Within r²SCAN, rhombohedral InGaZnO4 (R3m) with Si substituting for 25% of the In (3.1×10²¹ dopants per cm³) (crystal with separate Ga and Zn layers, neutral dopants in a periodic supercell, undoped r2SCAN lattice parameters, without SOC) (remark: not checked against measurements) is found to have a Fermi level relative to the conduction band minimum of the undoped host at the same electron concentration with a jellium background of 1.997 eV.
the CH3O overlayer on NiSi(010) (mixed Ni/Si termination, b < a < c) (surface cell area 1.16 nm²) was studied in rev-vdW-DF2 (remark: the surface itself rearranges; may be far too high, as forms that rebuild the surface were set aside), where its Φ at 10.4 adsorbates per nm² equals 2.67 eV and its average net Bader charge on each adsorbate at 10.4 nm^-2 equals -0.82 e.